- monoclinic La6RuCl11 in C2/m: r²SCAN+rVV10 magnetic moment 0.00 μB per atom
- orthorhombic Ca5P3 in Pnma: r²SCAN+rVV10 magnetic moment 0.00 μB per atom
- Sr7Ca2 in P-31m: r2SCAN magnetic moment 0.01 μB per atom
- orthorhombic CoInUS3 in Cmcm: r2SCAN magnetic moment 0.00 μB per atom
- monoclinic Sr5LaN4 in C2/m: r2SCAN magnetic moment 0.00 μB per atom
- monoclinic RbMnS2 in C2/c: r²SCAN+rVV10 magnetic moment 0.00 μB per atom
- monoclinic Cs8I3Br4 in C2/m: r²SCAN+rVV10 magnetic moment 0.00 μB per atom
- monoclinic Ca6N3Se in P2_1/m: r2SCAN magnetic moment 0.00 μB per atom
- monoclinic Cs6Br3Cl2 in C2/m: r²SCAN+rVV10 magnetic moment 0.00 μB per atom
- TlV4O10 in P-1: r²SCAN+U magnetic moment 0.07 μB per atom
- triclinic RbK6O2 in P-1: r²SCAN+rVV10 magnetic moment 0.00 μB per atom
- BaSr4Ca2 in C2/m: r2SCAN magnetic moment 0.00 μB per atom
- Ca6MgAg in I4/mmm: r2SCAN magnetic moment 0.00 μB per atom
- hcp thulium: HSE06+D3 (remark: 4f moments left out) magnetic moment 0.65 μB per atom; vs expt.: saturation moment per atom = 7.1 μB (hcp)
- orthorhombic La4GeP2 in Cmcm: r²SCAN+rVV10 magnetic moment 0.00 μB per atom
- triclinic CaZnFe(AsO4)2(O2) in P-1: r²SCAN+U magnetic moment 0.00 μB per atom